Ta2VPd9 [P4/mmm], neutral v_Ta defect, 24-atom simulation cell, with respect to the elemental phases; PBEsol (remark: not the ground state); E_f: 1.10 eV
YTi3Pd12 [P4/mmm], neutral V_Pd defect (site 5 of 5), 32-atom simulation cell, with respect to the elemental phases; r²SCAN; E_f: 2.20 eV
Pd3Ni [P4/mmm], neutral V_Pd defect (next to 4 Ni and 8 Pd), supercell size: 32 atoms, chemical potential limit: Pd-rich; r²SCAN; E_f: 1.42 eV
ZrMnRh2 [Fm-3m], neutral Mn_Rh defect, 32-atom simulation cell, with respect to the elemental phases; r2SCAN+rVV10; E_f: 1.92 eV
MgTa3B8 [P6/mmm], neutral H_i defect, 48-atom simulation cell, with respect to the elemental phases; HSE06 (remark: doubtful: it includes the strain energy of another functional's geometry); E_f: 0.97 eV
Co3Ga2Ge [Cmmm], neutral V_Ge defect, 24-atom simulation cell, with respect to the elemental phases; PBEsol; E_f: 1.02 eV
Mg5Pd [P31m], neutral Mg_Pd defect, supercell size: 72 atoms, chemical potential limit: Mg-rich; MACE-MPA-0 (machine-learned potential); E_f: 0.18 eV
Ta2CrPd9 [P4/mmm], neutral Cr-on-Ta antisite, 24-atom cell, from the pure elements; r²SCAN; E_f: 0.85 eV
Cd7S3SeTe3 [R3m], neutral V_Te defect (site 3 of 3), 42-atom simulation cell, with respect to the elemental phases; MS-B86bl (remark: doubtful: it includes the strain energy of another functional's geometry); E_f: 1.96 eV
Ti3TaWC5 [R3m], neutral V_Ta defect, 40-atom simulation cell, with respect to the elemental phases; MS-B86bl (remark: doubtful: it includes the strain energy of another functional's geometry); E_f: 6.24 eV
TiTa2VSi8 [C2], neutral v_Si defect (next to 4 Si, 2 Ta, 1 Ti and 1 V), 36-atom simulation cell, with respect to the elemental phases; WC (remark: doubtful: it includes the strain energy of another functional's geometry); E_f: 0.45 eV
ZrIrPt2 [P4/mmm], neutral V_Pt defect, 32-atom simulation cell, with respect to the elemental phases; PET-OMat-S (machine-learned potential); E_f: 2.51 eV
CaLa3In12 [P4/mmm], neutral V_La defect (site 1 of 2), 32-atom simulation cell, with respect to the elemental phases; PBEsol; E_f: 3.00 eV
Ti5NbC3N3 [P3m1], neutral Ti_Nb defect, 48-atom simulation cell, with respect to the elemental phases; r²SCAN; E_f: -1.29 eV
ordered Ga0.375Al0.625P [Amm2], neutral P_i defect, 32-atom simulation cell, with respect to the elemental phases; HSE06 (remark: doubtful: it includes the strain energy of another functional's geometry); E_f: 3.82 eV
Pt5PdGe2Si [Cm], neutral V_Pt defect (site 1 of 3), 27-atom simulation cell, with respect to the elemental phases; r²SCAN; E_f: 0.29 eV
Al5NAs4 [Cm], neutral Al vacancy (site 5 of 5), 50-atom cell, from the pure elements; r²SCAN; E_f: 2.84 eV
YC [C2/m], neutral Y vacancy (5-fold site), 24-atom cell, C-rich; vdW-DF3-opt2 (remark: doubtful: it includes the strain energy of another functional's geometry); E_f: 3.07 eV
MgCdZn4O6 [P3], neutral Cd_i defect, 36-atom simulation cell, with respect to the elemental phases; HSE06 (remark: doubtful: it includes the strain energy of another functional's geometry); E_f: 5.09 eV
Y3In3ZrTe8 [R-3m], neutral Zr_In defect, 30-atom simulation cell, with respect to the elemental phases; PBEsol (remark: doubtful); E_f: 0.55 eV
MgCd2Zn3S6 [Cm], neutral Zn vacancy (site 1 of 3), 36-atom cell, from the pure elements; r²SCAN; E_f: 4.77 eV
Nb2VMo [Fm-3m], neutral Nb_Mo defect, 32-atom simulation cell, with respect to the elemental phases; OFR2 (remark: doubtful: it includes the strain energy of another functional's geometry); E_f: 0.34 eV
ordered In0.75Al0.25P0.625As0.375 [P1], neutral V_P defect (site 3 of 5), 32-atom simulation cell, with respect to the elemental phases; PET-OMat-S (machine-learned potential); E_f: 2.06 eV
ordered GeSb2S1.5Te2.5 [Cm], neutral V_Te defect (site 4 of 5), 42-atom simulation cell, with respect to the elemental phases; revTPSS (remark: doubtful: it includes the strain energy of another functional's geometry); E_f: 1.25 eV